Task: estimate the r2SCAN+rVV10 result for a shorted FeCAP made of (001)-oriented Pca21 Hf0.5Zr0.5O2 and (111)-oriented, tantalum-terminated TaN electrodes (8 cation planes thick, ordered alloy, rock-salt TaN strained to fit the film, abrupt single-domain model, polarization counted from cubic fluorite, with 1 O added for each outermost cation at its top interface, polarized away from the top interface, at the interface that the polarization points toward) (remark: not checked against measurements).
Answer: area-normalised count of contacts from film oxygen to electrode tantalum 11.4 per nm², shortest contact distance between film O and electrode Ta atoms 2.03 angstrom, mean interfacial bond length between film O and electrode Ta 2.14 angstrom, area-normalised count of contacts from film zirconium to electrode tantalum 16.4 per nm², shortest contact distance between film Zr and electrode Ta atoms 2.87 angstrom and mean interfacial bond length between film Zr and electrode Ta 3.36 angstrom